DFT results

Calculations on indium gallium phosphide (In₃Ga₂P₅) (R3m, rhombohedral) with HSE06 (remark: doubtful: it includes the strain energy of another functional's geometry) yield a formation energy of -0.37 eV per atom. With PBEsol, we obtain for cubic LuH₂ (sheared by +1.5% between the [001] and [110] axes) a N(E) within ~0.2 eV of E_F of 0.192 states/eV per atom, an average v_F of 7.198 10⁵ m/s, an isotropically averaged Drude plasma energy of 5.130 eV, a product of resistivity and electron mean free path, averaged over directions of 13.75 10⁻¹⁶ Ω m², an energy difference ΔE with respect to the unstrained lattice of 0.560 meV per atom and a shear stress σ_s of 1.186 GPa. With PET-OMat-S (machine-learned potential), we obtain for ZrTiZn4 (F-43m) (+2.25% biaxial strain in the (001) plane) an energy difference ΔE with respect to the unstrained lattice of 9.171 meV per atom and a ⟨σ_∥⟩ (tension positive) of 3.889 GPa. With HISS, we obtain for the Ti-Ir-Au compound Ti₄IrAu (P4/mmm, tetragonal) a lowest zone-centre optic mode frequency (negative when imaginary) of 76.83 1/cm. Calculations on Ti₃Sn₂S₅Se₅ (P3m1, trigonal) with HSE06+D3(BJ) (remark: doubtful) yield a calculated electronic band gap of 0.42 eV. Calculations on cadmium mercury oxide (CdHg₃O₄) (Pm-3m, cubic) with PBEsol yield a N(E) within ~0.4 eV of E_F of 0.276 states/eV per atom and a highest zone-center phonon frequency of the computed cell of 325.6 1/cm. With LDA, we obtain for the Mg-Zn compound MgZn₄ (I4/m, tetragonal) a N(E) within ~0.2 eV of E_F of 0.317 states/eV per atom. With PBEsol, we obtain for Hg₅SeTe₄ (Imm2, orthorhombic) a formation energy of -0.16 eV per atom. With PBEsol, we obtain for Mg₂Zn₂TeS₃ (Cm, monoclinic) a volume per atom of 23.0 A^3/atom. With r2SCAN, we obtain for SrCaZrPbO₆ (R3, rhombohedral) (uniaxial [1-100] strain of -1.6%) a mean ε_trans of 0.549 %. Calculations on Al₂S₂Te (I4₁md, tetragonal) with PET-MAD-S 1.6 (machine-learned potential) yield a single-crystal elastic constant C44 of 25.15 GPa, a ν_VRH of 0.201, a longitudinal acoustic velocity (polycrystalline average) of 4.480 km s⁻¹, a transverse sound velocity v_t of the polycrystalline aggregate of 2.741 km s⁻¹ and a θ_D from elastic constants of 305.1 K. Calculations on CaRhO₆I (P312, trigonal) with AM05 (remark: without LO-TO splitting) yield a highest Γ-point phonon frequency of 654 1/cm.